compound, symmetry, theory, remark, net moment [μB per atom]
Be₁₃MgTe₁₄, P3, r2SCAN, -, 0.00
InMg₂SbSe₂, Imm2, r2SCAN, -, 0.00
Al₆Pt₂Pd, P3̄m1, PBEsol, -, 0.00
HfScB₄, Immm, PBEsol, -, 0.00
Bi2FeCrO6, P21, r2SCAN, -, 0.00
KAuBiBr, P-3m1, r2SCAN, -, 0.00
Ga₂HgTe₄, P2₁2₁2₁, r2SCAN+rVV10, -, 0.00
W₂SiSe₂S₄, P3̄m1, optB86b-vdW, -, 0.00
HfCs₂Ge₃O₉, P2₁2₁2₁, r2SCANh, -, 0.00
Nb₄CaNa₂O₈, P2/c, HSE06, -, 0.00
Zn₆La₂Ge₃, P6̄2m, r2SCAN, -, 0.00
CuAg₄I₅, P4/n, r2SCAN+rVV10, -, 0.00
PtCu₂Y₂Sr₂BaO₁₀, Cm, r2SCAN+U, -, 0.00
Cu₃PrCePb₂Sr₂O₁₀, Cm, r2SCAN+U, 4f moments left out, 0.00
Cr₄InNiS₈, F4̄3m, r2SCAN, -, 0.00
Ru₂Re₃WTa₉, I4mm, r2SCAN, -, 0.00
Ti₄Sc₇N₁₂, C2/m, r2SCAN, -, 0.00
BiTlO₂, I4̄, r2SCAN, -, 0.00
GeO₂, C2/m, HSE06, -, 0.00
Ge₃₁Si, P4̄m2, r2SCAN, -, 0.00
Bi₄In₄YLa₃Sb₄, Pm, r2SCAN+rVV10, -, 0.00
CuZnTa2O7, Pc, r2SCAN+U, -, 0.00
NbNaSiO₅, Pna2₁, r2SCAN, -, 0.00
GaLiGeO₄, R3, HSE06, -, 0.00